{"formula": "IrO2F2", "sg": "I41md", "xc": "r²SCAN", "largest altermagnetic splitting [eV]": 0.16, "mean altermagnetic splitting [eV]": 0.037, "lead of the best altermagnetic order over the best other [meV per magnetic atom]": 18.5}